{"formula": "Y3Ni2MnAl3", "sg": "P-62m", "case": "-2.25% biaxial strain in the (0001) plane", "xc": "r²SCAN", "magnetic moment per atom [Bohr magnetons per atom]": 0.37}
{"formula": "Cu2HgZrS2Te2", "sg": "C2", "case": "-2.25% uniaxial strain along [001]", "xc": "HSE", "calculated band gap E_g [eV]": 1.04}
{"formula": "Pb2CdSnTe4", "sg": "#66", "xc": "BEEF-vdW", "electronic density of states near the Fermi level (within about 0.4 eV) [states/eV per atom]": 0.115}
{"formula": "Nb2MoSi2", "sg": "P4/mbm", "xc": "r²SCAN", "electronic density of states near the Fermi level (within about 0.2 eV) [states/eV per atom]": 0.555}